Computed values

At the HSE06 level, Pt3Ag7 (C2/m) (+0.75% biaxial strain in the (001) plane) shows a density of states within about 0.2 eV of the Fermi energy of 0.238 states/eV per atom.
According to PET-OMat-S (machine-learned potential), CuNb7 (#139) has an elastic modulus C44 of 13.17 GPa, a ν_VRH of 0.429, a longitudinal sound speed in the polycrystalline material of 4.777 km s⁻¹, a transverse elastic wave velocity in the polycrystal of 1.687 km s⁻¹ and a Debye temperature from elastic constants of 219.2 K.